Calculated properties

TPSS run on rutile vanadium dioxide, -3.6% uniaxial strain parallel to [001] finished: net magnetic moment = 0.33 μB per atom